Relaxed structures from a DFT study of N2H4 adsorbed on bare Ni(111)

They can include metastable forms and reference structures, such as a clean host or a free molecule. Learned potentials proposed many of the starting structures, and made any amorphous part.

A slab (H4N2Ni64, net moment 49.7 μB), relaxed in r2SCAN+rVV10 with the first 32 atoms held:
70
Lattice="9.8011 0 0 -4.9006 8.488 0 0 0 23" pbc="T T F"
Ni 0 1.415 5
Ni 2.45 1.415 5
Ni 4.901 1.415 5
Ni 7.351 1.415 5
Ni -1.225 3.537 5
Ni 1.225 3.537 5
Ni 3.675 3.537 5
Ni 6.126 3.537 5
Ni -2.45 5.659 5
Ni 0 5.659 5
Ni 2.45 5.659 5
Ni 4.901 5.659 5
Ni -3.675 7.781 5
Ni -1.225 7.781 5
Ni 1.225 7.781 5
Ni 3.675 7.781 5
Ni 1.225 0.707 7.001
Ni 3.675 0.707 7.001
Ni 6.126 0.707 7.001
Ni 8.576 0.707 7.001
Ni 0 2.829 7.001
Ni 2.45 2.829 7.001
Ni 4.901 2.829 7.001
Ni 7.351 2.829 7.001
Ni -1.225 4.951 7.001
Ni 1.225 4.951 7.001
Ni 3.675 4.951 7.001
Ni 6.126 4.951 7.001
Ni -2.45 7.073 7.001
Ni 0 7.073 7.001
Ni 2.45 7.073 7.001
Ni 4.901 7.073 7.001
Ni -1.212 2.115 8.983
Ni 1.234 2.117 8.989
Ni 3.689 2.112 8.988
Ni 6.138 2.111 8.992
Ni -2.434 4.239 8.989
Ni 2.459 4.236 8.979
Ni 4.915 4.236 8.993
Ni 0.014 4.251 9.022
Ni -3.662 6.359 8.985
Ni -1.2 6.353 9.003
Ni 1.235 6.359 9.02
Ni 3.686 6.362 8.979
Ni -4.891 8.483 8.985
Ni -2.438 8.48 8.977
Ni 0.025 8.472 9.005
Ni 2.451 8.472 9.018
Ni 2.522 5.614 10.927
Ni -1.248 7.798 10.923
Ni 0.02 1.402 10.974
Ni 2.466 1.406 10.975
Ni 4.913 1.421 10.971
Ni 7.379 1.417 10.976
Ni -1.213 3.511 10.975
Ni 1.256 3.51 10.969
Ni 3.701 3.518 10.978
Ni 6.146 3.525 10.98
Ni -2.453 5.643 10.962
Ni 4.929 5.646 10.979
Ni -3.659 7.77 10.974
Ni 3.715 7.768 10.959
Ni 0.015 5.628 11.089
Ni 1.25 7.787 11.089
N 0.148 6.157 13.05
N 1.107 7.262 13.05
H -0.769 6.546 13.27
H 2.024 6.871 13.266
H 0.39 5.46 13.754
H 0.868 7.955 13.759

A slab (H4N2Ni64, net moment 39.4 μB), relaxed in rev-vdW-DF2 with the first 32 atoms held:
70
Lattice="9.8913 0 0 -4.9457 8.5661 0 0 0 23.2116" pbc="T T F"
Ni 0 1.428 5.046
Ni 2.472 1.428 5.046
Ni 4.946 1.428 5.046
Ni 7.419 1.428 5.046
Ni -1.236 3.57 5.046
Ni 1.236 3.57 5.046
Ni 3.709 3.57 5.046
Ni 6.182 3.57 5.046
Ni -2.473 5.711 5.046
Ni 0 5.711 5.046
Ni 2.473 5.711 5.046
Ni 4.946 5.711 5.046
Ni -3.709 7.853 5.046
Ni -1.236 7.853 5.046
Ni 1.236 7.853 5.046
Ni 3.709 7.853 5.046
Ni 1.236 0.714 7.065
Ni 3.709 0.714 7.065
Ni 6.182 0.714 7.065
Ni 8.655 0.714 7.065
Ni 0 2.855 7.065
Ni 2.472 2.855 7.065
Ni 4.946 2.855 7.065
Ni 7.419 2.855 7.065
Ni -1.236 4.997 7.065
Ni 1.236 4.997 7.065
Ni 3.709 4.997 7.065
Ni 6.182 4.997 7.065
Ni -2.473 7.138 7.065
Ni 0 7.138 7.065
Ni 2.473 7.138 7.065
Ni 4.946 7.138 7.065
Ni -1.228 2.139 9.073
Ni 1.241 2.134 9.061
Ni 3.71 2.141 9.075
Ni 6.187 2.139 9.079
Ni -2.468 4.282 9.075
Ni 0.005 4.293 9.089
Ni 2.479 4.295 9.092
Ni 4.95 4.281 9.078
Ni -3.704 6.421 9.075
Ni -1.216 6.413 9.108
Ni 1.24 6.415 9.103
Ni 3.699 6.413 9.104
Ni -4.94 8.558 9.071
Ni -2.469 8.557 9.073
Ni -0.001 8.564 9.063
Ni 2.481 8.563 9.065
Ni 1.246 3.515 11.025
Ni 1.236 7.906 11.026
Ni 0.004 1.419 11.076
Ni 2.476 1.419 11.075
Ni 4.947 1.433 11.077
Ni 7.427 1.431 11.079
Ni -1.245 3.552 11.061
Ni 3.726 3.551 11.07
Ni 6.187 3.566 11.08
Ni -2.484 5.708 11.075
Ni 4.965 5.707 11.076
Ni -3.707 7.85 11.077
Ni -1.241 7.87 11.07
Ni 3.72 7.867 11.062
Ni -0.018 5.718 11.187
Ni 2.498 5.701 11.188
N 0.515 5.567 13.129
N 1.965 5.824 13.133
H 0.372 4.575 13.367
H 2.107 6.814 13.377
H 2.445 5.232 13.825
H 0.034 6.154 13.823

A slab (H4N2Ni64, net moment 39.5 μB), relaxed in vdW-DF2 with the first 32 atoms held:
70
Lattice="10.2343 0 0 -5.1172 8.8632 0 0 0 24.0166" pbc="T T F"
Ni 0 1.478 5.221
Ni 2.558 1.478 5.221
Ni 5.118 1.478 5.221
Ni 7.676 1.478 5.221
Ni -1.279 3.693 5.221
Ni 1.279 3.693 5.221
Ni 3.837 3.693 5.221
Ni 6.397 3.693 5.221
Ni -2.558 5.909 5.221
Ni 0 5.909 5.221
Ni 2.558 5.909 5.221
Ni 5.118 5.909 5.221
Ni -3.837 8.125 5.221
Ni -1.279 8.125 5.221
Ni 1.279 8.125 5.221
Ni 3.837 8.125 5.221
Ni 1.279 0.738 7.31
Ni 3.837 0.738 7.31
Ni 6.397 0.738 7.31
Ni 8.955 0.738 7.31
Ni 0 2.954 7.31
Ni 2.558 2.954 7.31
Ni 5.118 2.954 7.31
Ni 7.676 2.954 7.31
Ni -1.279 5.17 7.31
Ni 1.279 5.17 7.31
Ni 3.837 5.17 7.31
Ni 6.397 5.17 7.31
Ni -2.558 7.386 7.31
Ni 0 7.386 7.31
Ni 2.558 7.386 7.31
Ni 5.118 7.386 7.31
Ni 5.11 0 9.374
Ni -1.275 2.216 9.385
Ni 1.28 2.21 9.37
Ni 3.834 2.218 9.386
Ni 6.397 2.216 9.393
Ni -2.557 4.434 9.388
Ni 0.001 4.448 9.409
Ni 5.116 4.433 9.39
Ni 2.56 4.45 9.411
Ni -3.836 6.646 9.386
Ni -1.259 6.637 9.434
Ni 1.279 6.64 9.427
Ni 3.82 6.636 9.428
Ni -2.558 8.856 9.385
Ni 2.564 8.862 9.375
Ni 5.119 8.857 9.382
Ni 1.284 3.63 11.4
Ni -1.297 3.676 11.443
Ni 3.845 8.148 11.443
Ni 1.272 8.198 11.402
Ni -0.003 1.472 11.458
Ni 2.556 1.471 11.458
Ni 5.111 1.49 11.461
Ni 7.679 1.488 11.462
Ni 3.851 3.675 11.453
Ni 6.395 3.694 11.464
Ni -2.581 5.91 11.461
Ni 5.135 5.909 11.461
Ni -3.841 8.127 11.459
Ni -1.292 8.151 11.454
Ni -0.038 5.925 11.596
Ni 2.592 5.901 11.594
N 0.542 5.757 13.635
N 2.019 6.037 13.636
H 0.429 4.768 13.865
H 2.133 7.023 13.878
H 2.487 5.471 14.35
H 0.076 6.313 14.356

A slab (H4N2Ni64, net moment 41.7 μB), relaxed in RPBE with the first 32 atoms held:
70
Lattice="10.0491 0 0 -5.0245 8.7028 0 0 0 23.5819" pbc="T T F"
Ni 0 1.451 5.126
Ni 2.512 1.451 5.126
Ni 5.025 1.451 5.126
Ni 7.537 1.451 5.126
Ni -1.256 3.627 5.126
Ni 1.256 3.627 5.126
Ni 3.768 3.627 5.126
Ni 6.281 3.627 5.126
Ni -2.512 5.802 5.126
Ni 0 5.802 5.126
Ni 2.512 5.802 5.126
Ni 5.025 5.802 5.126
Ni -3.768 7.978 5.126
Ni -1.256 7.978 5.126
Ni 1.256 7.978 5.126
Ni 3.768 7.978 5.126
Ni 1.256 0.725 7.178
Ni 3.768 0.725 7.178
Ni 6.281 0.725 7.178
Ni 8.793 0.725 7.178
Ni 0 2.901 7.178
Ni 2.512 2.901 7.178
Ni 5.025 2.901 7.178
Ni 7.537 2.901 7.178
Ni -1.256 5.076 7.178
Ni 1.256 5.076 7.178
Ni 3.768 5.076 7.178
Ni 6.281 5.076 7.178
Ni -2.512 7.252 7.178
Ni 0 7.252 7.178
Ni 2.512 7.252 7.178
Ni 5.025 7.252 7.178
Ni -1.246 2.172 9.214
Ni 1.263 2.167 9.201
Ni 3.772 2.174 9.215
Ni 6.288 2.172 9.22
Ni -2.505 4.349 9.216
Ni 5.03 4.349 9.218
Ni 0.008 4.362 9.235
Ni 2.521 4.364 9.237
Ni -3.761 6.522 9.216
Ni 3.759 6.514 9.25
Ni -5.016 8.693 9.212
Ni -2.505 8.693 9.215
Ni 0.001 8.699 9.204
Ni 2.523 8.698 9.205
Ni -1.231 6.514 9.255
Ni 1.262 6.515 9.253
Ni 0.009 1.44 11.243
Ni 2.521 1.438 11.242
Ni 5.03 1.454 11.245
Ni 7.55 1.452 11.246
Ni -1.26 3.606 11.229
Ni 1.271 3.566 11.19
Ni 3.791 3.604 11.238
Ni 6.29 3.62 11.248
Ni -2.519 5.796 11.244
Ni 5.05 5.795 11.244
Ni -3.76 7.972 11.244
Ni -1.255 7.993 11.238
Ni 1.261 8.033 11.192
Ni 3.786 7.991 11.229
Ni -0.013 5.807 11.382
Ni 2.544 5.789 11.378
N 0.55 5.638 13.394
N 1.997 5.926 13.39
H 0.441 4.636 13.589
H 2.11 6.923 13.601
H 2.484 5.381 14.111
H 0.071 6.168 14.132
